* the reaction cyclo[CH(SiI)CHCHCHCH]* → (Cp)* + SiI* on Ni/Si-terminated NiSi(010) (axes b < a < c): rev-vdW-DF2 Si-C distance in the transition state (breaking bond) 2.62 Å, magnitude of the transition state's imaginary frequency (rigid slab) 256 cm-1, net Bader charge on the adsorbate in the transition state -1.10 e, zero-point correction to the forward barrier -0.06 eV